Computed values

## AlTaO4 in Cmmm, at 6 GPa
PBEsol results
lattice parameter along the a axis: 6.339 angstrom
lattice parameter b: 6.437 angstrom
length of lattice vector c: 2.968 angstrom
volumetric mass density: 7.456 g/cc
mean distance to the closest neighbouring atom: 1.922 angstrom
smallest first-neighbour distance of oxygen: 1.913 angstrom
experimental value: AlTaO4 (alumotantite, Pbcn) at ambient pressure: density = 7.47 g/cm³

## hafnium tantalum palladium silicide HfTaPd2Si4 in No. 6, biaxially strained by +1% in the (100) plane
r2SCAN results
lattice parameter along the a axis: 4.830 angstrom
lattice parameter b: 3.637 angstrom
length of lattice vector c: 7.315 angstrom
volumetric mass density: 8.849 g/cc
mean distance to the closest neighbouring atom: 2.510 angstrom
smallest first-neighbour distance of palladium: 2.478 angstrom

## GeSb2SeTe3 in No. 160, uniaxial strain ε = -2.25% along [11-20]
rev-vdW-DF2 results
lattice parameter along the a axis: 4.220 angstrom
length of lattice vector c: 40.80 angstrom
volumetric mass density: 6.252 g/cc
mean distance to the closest neighbouring atom: 2.920 angstrom
smallest first-neighbour distance of selenium: 2.849 angstrom
maximum first-shell Se–neighbour separation r_max: 3.128 angstrom

## Mg2GeSiO6 in R3, +1% biaxial strain in the (0001) plane
PBEsol results
lattice parameter along the a axis: 4.921 angstrom
length of lattice vector c: 13.60 angstrom
volumetric mass density: 4.285 g/cc
mean distance to the closest neighbouring atom: 1.869 angstrom
smallest first-neighbour distance of silicon: 1.793 angstrom
maximum first-shell Si–neighbour separation r_max: 1.858 angstrom

## GeSi2O6 in No. 5, uniaxial strain ε = -2% along [001]
PBE results
lattice parameter along the a axis: 8.862 angstrom
lattice parameter b: 5.015 angstrom
length of lattice vector c: 5.461 angstrom
volumetric mass density: 3.076 g/cc
mean distance to the closest neighbouring atom: 1.644 angstrom
smallest first-neighbour distance of germanium: 1.753 angstrom

## copper indium selenide CuIn5Se8 in No. 111, biaxially strained by -1% in the (001) plane
PBEsol results
lattice parameter along the a axis: 5.694 angstrom
length of lattice vector c: 11.55 angstrom
volumetric mass density: 5.627 g/cc
mean distance to the closest neighbouring atom: 2.524 angstrom
smallest first-neighbour distance of copper: 2.414 angstrom
maximum first-shell Cu–neighbour separation r_max: 2.414 angstrom

## Ga6AlP3As4 in R3m, +2% biaxial strain in the (0001) plane
PBEsol results
lattice parameter along the a axis: 4.015 angstrom
length of lattice vector c: 66.93 angstrom
volumetric mass density: 4.468 g/cc
mean distance to the closest neighbouring atom: 2.411 angstrom
smallest first-neighbour distance of gallium: 2.358 angstrom
maximum first-shell Ga–neighbour separation r_max: 2.458 angstrom

## calcium chloride CaCl2, two-dimensional structure
r2SCAN results
lattice parameter along the a axis: 4.098 angstrom
mean distance to the closest neighbouring atom: 2.752 angstrom
vertical distance between the top and bottom atoms: 2.813 angstrom
smallest first-neighbour distance of calcium: 2.752 angstrom
maximum first-shell Ca–neighbour separation r_max: 2.752 angstrom

## Ga4TeSe2S in P3m1, -1.5% biaxial strain in the (0001) plane
PBE+D3(BJ) results
lattice parameter along the a axis: 3.762 angstrom
length of lattice vector c: 16.03 angstrom
volumetric mass density: 5.043 g/cc
mean distance to the closest neighbouring atom: 2.463 angstrom
smallest first-neighbour distance of tellurium: 2.600 angstrom
maximum first-shell Te–neighbour separation r_max: 2.600 angstrom

## scandium indium aluminum nitride ScInAl2N4 in No. 6, uniaxial strain ε = +1.2% along [010]
PBE results
lattice parameter along the a axis: 5.181 angstrom
lattice parameter b: 3.354 angstrom
length of lattice vector c: 5.894 angstrom
volumetric mass density: 4.374 g/cc
mean distance to the closest neighbouring atom: 1.958 angstrom
smallest first-neighbour distance of nitrogen: 1.890 angstrom

## indium gallium aluminum oxide InGaAl2O6 in No. 146, biaxially strained by -0.75% in the (0001) plane
PBEsol results
lattice parameter along the a axis: 4.970 angstrom
length of lattice vector c: 13.63 angstrom
volumetric mass density: 5.713 g/cc
mean distance to the closest neighbouring atom: 1.905 angstrom
smallest first-neighbour distance of oxygen: 1.860 angstrom
maximum first-shell O–neighbour separation r_max: 2.127 angstrom

## MoSeTe in P-6m2
PBE+D3(BJ) results
lattice parameter along the a axis: 3.384 angstrom
length of lattice vector c: 13.21 angstrom
volumetric mass density: 7.666 g/cc
mean distance to the closest neighbouring atom: 2.625 angstrom

## Al2NP in No. 156, biaxially strained by -1.5% in the (0001) plane
PBE results
lattice parameter along the a axis: 3.435 angstrom
length of lattice vector c: 5.844 angstrom
volumetric mass density: 2.751 g/cc
mean distance to the closest neighbouring atom: 2.028 angstrom
smallest first-neighbour distance of aluminum: 1.908 angstrom
maximum first-shell Al–neighbour separation r_max: 2.045 angstrom

## tantalum nickel silicide Ta3Ni2Si in No. 227, at 7.5 GPa
PBEsol results
lattice parameter along the a axis: 10.95 angstrom
volumetric mass density: 13.92 g/cc
mean distance to the closest neighbouring atom: 2.493 angstrom
smallest first-neighbour distance of nickel: 2.365 angstrom
maximum first-shell Ni–neighbour separation r_max: 2.700 angstrom
volume change: -3.097 %

## HfTiSSe3 in No. 156
PBE+D3(BJ) results
lattice parameter along the a axis: 3.577 angstrom
length of lattice vector c: 11.79 angstrom
volumetric mass density: 6.296 g/cc
mean distance to the closest neighbouring atom: 2.563 angstrom
smallest first-neighbour distance of hafnium: 2.519 angstrom
maximum first-shell Hf–neighbour separation r_max: 2.653 angstrom

## Ta2Nb2CN3 in P3m1, +0.5% biaxial strain in the (0001) plane
PBE results
lattice parameter along the a axis: 3.021 angstrom
length of lattice vector c: 11.06 angstrom
volumetric mass density: 11.43 g/cc
mean distance to the closest neighbouring atom: 2.206 angstrom
smallest first-neighbour distance of tantalum: 2.196 angstrom
maximum first-shell Ta–neighbour separation r_max: 2.263 angstrom